First-principles data

Within ωB97M-V//ωB97X-D3(BJ), gaseous MnO⁺ (cation of: manganese monoxide) (remark: spin-contaminated) is found to have a ground-state spin multiplicity of 5.

gaseous TaO2⁻ (anion of: tantalum dioxide) was studied in ωB97M-V//ωB97X-D3(BJ), where its ground-state spin multiplicity equals 1.

Within ωB97M-V//ωB97X-D3(BJ), gaseous BiCl⁻ (anion of: bismuth monochloride) is found to have a ground-state spin multiplicity of 2.

gaseous FeO⁻ (anion of: iron monoxide) was studied in ωB97M-V//ωB97X-D3(BJ) (remark: spin-contaminated), where its ground-state spin multiplicity equals 4.

gaseous W(C2H5)Cl4 was studied in ωB97M-V//ωB97X-D3(BJ), where its ground-state spin multiplicity equals 2.

gaseous Hf(NEtMe)⁺ (cation of: (ethylmethylamido)hafnium) was studied in ωB97M-V//ωB97X-D3(BJ), where its ground-state spin multiplicity equals 1.

gaseous GeBr3⁺ (cation of: tribromogermyl radical) was studied in ωB97M-V//ωB97X-D3(BJ), where its ground-state spin multiplicity equals 1.

gaseous ScCl⁻ (anion of: scandium monochloride) was studied in ωB97M-V//ωB97X-D3(BJ), where its ground-state spin multiplicity equals 2.

gaseous NiCl2(OH2)⁻ (in loosely held pieces, anion of: aquadichloronickel) was studied in ωB97M-V//ωB97X-D3(BJ), where its ground-state spin multiplicity equals 2.

Within ωB97M-V//ωB97X-D3(BJ), gaseous RuOI (name: iodooxoruthenium) (remark: a ground state's spin is unsure) is found to have a ground-state spin multiplicity of 4.

gaseous Hf(NEtMe)3⁺ (rearranged, cation of: tris(ethylmethylamido)hafnium) was studied in ωB97M-V//ωB97X-D3(BJ), where its ground-state spin multiplicity equals 1.

Within ωB97M-V//ωB97X-D3(BJ), gaseous CBrI2⁻ (anion of: bromodiiodomethyl radical) is found to have a ground-state spin multiplicity of 1.

gaseous CoCl2(PH3) (name: dichloro(phosphine)cobalt) was studied in ωB97M-V//ωB97X-D3(BJ), where its ground-state spin multiplicity equals 4.

gaseous ReCp(CO)2(py) (py: pyridine) was studied in ωB97M-V//PBE0-D3(BJ), where its ground-state spin multiplicity equals 1.

Within ωB97M-V//ωB97X-D3(BJ), gaseous MoCp2(OMe)⁺ (cation of: bis(cyclopentadienyl)(methoxo)molybdenum) is found to have a ground-state spin multiplicity of 1.

gaseous W(O)H⁺ (cation of: hydridooxotungsten) was studied in ωB97M-V//ωB97X-D3(BJ), where its ground-state spin multiplicity equals 3.

Within ωB97M-V//ωB97X-D3(BJ), gaseous SnCl(NMe2) (name: chloro(dimethylamido)tin) is found to have a ground-state spin multiplicity of 1.

gaseous Ta(OMe)2⁻ (anion of: dimethoxotantalum) was studied in ωB97M-V//ωB97X-D3(BJ) (remark: a ground state's spin is unsure), where its ground-state spin multiplicity equals 3.

gaseous RuCpH(CO)⁺ (cation of: carbonyl(cyclopentadienyl)hydridoruthenium) was studied in ωB97M-V//ωB97X-D3(BJ), where its ground-state spin multiplicity equals 2.

Within ωB97M-V//ωB97X-D3(BJ), gaseous Ir(CO)2⁺ (cation of: dicarbonyliridium) (remark: a ground state's spin is unsure; the ion may have a lower form) is found to have a ground-state spin multiplicity of 1.

gaseous MoHF (name: fluorohydridomolybdenum) was studied in ωB97M-V//ωB97X-D3(BJ), where its ground-state spin multiplicity equals 5.

gaseous Ti(NH2)3⁻ (anion of: triamidotitanium) was studied in ωB97M-V//ωB97X-D3(BJ) (remark: a ground state's spin is unsure; spin-contaminated; more diffuse functions might bind the anion more; the ion is at best metastable), where its ground-state spin multiplicity equals 1.

gaseous PdBr2⁻ (anion of: palladium dibromide) was studied in ωB97M-V//ωB97X-D3(BJ), where its ground-state spin multiplicity equals 2.

gaseous Ta(NtBu)Cl (name: (tert-butylimido)chlorotantalum) was studied in ωB97M-V//ωB97X-D3(BJ) (remark: spin-contaminated), where its ground-state spin multiplicity equals 1.

gaseous FeOF2 (name: difluorooxoiron) was studied in ωB97M-V//ωB97X-D3(BJ), where its ground-state spin multiplicity equals 5.

Within ωB97M-V//ωB97X-D3(BJ), gaseous CoHCl2 (name: dichlorohydridocobalt) is found to have a ground-state spin multiplicity of 3.

Within ωB97M-V//PBE0-D3(BJ), gaseous ScF (remark: spin-contaminated; a ground state's spin is unsure) is found to have a ground-state spin multiplicity of 1.

Within ωB97M-V//ωB97X-D3(BJ), gaseous MoMeCl3 (name: trichloro(methyl)molybdenum) is found to have a ground-state spin multiplicity of 3.

Within ωB97M-V//ωB97X-D3(BJ), gaseous SiH2(NEtMe)⁺ (cation of: (ethylmethylamido)dihydridosilicon) is found to have a ground-state spin multiplicity of 1.

Within ωB97M-V//ωB97X-D3(BJ), gaseous AlMeCl⁻ (anion of: chloro(methyl)aluminium) is found to have a ground-state spin multiplicity of 1.

Within ωB97M-V//PBE0-D3(BJ), gaseous ReCl5 is found to have a ground-state spin multiplicity of 3.

Within ωB97M-V//ωB97X-D3(BJ), gaseous OsMe (name: methylosmium) is found to have a ground-state spin multiplicity of 4.